cubic Laves phase lanthanum dialuminide (#227), substitutional Ge on the Al site, 1 in every 16 substituted | r2SCAN+D3(BJ) | mean density of states in a window of roughly ±0.4 eV centred on E_F: 0.538 states/eV per atom
In2Sn2BiSb (#6) | SOGGA11 | mean density of states in a window of roughly ±0.4 eV centred on E_F: 0.444 states/eV per atom
VRu2Zn (#225), neutral Zn-on-vanadium antisite, calculated in a cell of 32 atoms | HSE06 | mean density of states in a window of roughly ±0.4 eV centred on E_F: 0.616 states/eV per atom
Hf4NiAl (#97) | TASK | mean density of states in a window of roughly ±0.4 eV centred on E_F: 0.941 states/eV per atom
Au7AgIn2Sn2 (#12), substitutional Ge on the Sn site, 1 in every 4 substituted | PBEsol | mean density of states in a window of roughly ±0.4 eV centred on E_F: 0.355 states/eV per atom
AlB2-type MgB2 (P6/mmm), Re substituting for Mg, 1 in 24 | HSE06 | mean density of states in a window of roughly ±0.4 eV centred on E_F: 0.169 states/eV per atom
Ba2Au3AgGa4 (#21), substitutional La on the Ba site, 1 in every 6 substituted | PBEsol | mean density of states in a window of roughly ±0.4 eV centred on E_F: 0.537 states/eV per atom
InSn3Te4 (#123), substitutional Ga on the Sn site (site 1 of 2), 1 in every 12 substituted | PBEsol | mean density of states in a window of roughly ±0.4 eV centred on E_F: 0.306 states/eV per atom
Hf2ZrRu3Ge2Si (#38) | MVS | mean density of states in a window of roughly ±0.4 eV centred on E_F: 0.412 states/eV per atom
Sc4RhZnGa2 (R-3m) | vdW-DF2 | mean density of states in a window of roughly ±0.4 eV centred on E_F: 0.613 states/eV per atom
AuBiOS (#67), neutral Bi-on-S antisite, calculated in a cell of 32 atoms | LDA | mean density of states in a window of roughly ±0.4 eV centred on E_F: 0.160 states/eV per atom
Mg14YSn (#38) | HSE06 | mean density of states in a window of roughly ±0.4 eV centred on E_F: 0.381 states/eV per atom
Ti2V3Fe (#166), substitutional Nb on the Ti site, doped with 25% niobium | r²SCAN | mean density of states in a window of roughly ±0.4 eV centred on E_F: 0.758 states/eV per atom
HfMnInS3 (Cmcm), neutral In vacancy, 36-atom cell | HSE06 (remark: not the ground state) | mean density of states in a window of roughly ±0.4 eV centred on E_F: 0.180 states/eV per atom | spin polarization ratio near the Fermi energy: -93.11 % | net spin magnetization integrated over the cell: 25 Bohr magnetons | largest on-site spin moment: 4.131 Bohr magnetons
A15 Nb3Si, substitutional Bi on the Si site, doped with 25% bismuth | MS-B86bl | mean density of states in a window of roughly ±0.4 eV centred on E_F: 0.990 states/eV per atom
Co4Cu5AgAl4 (#2) | PBEsol | mean density of states in a window of roughly ±0.4 eV centred on E_F: 0.712 states/eV per atom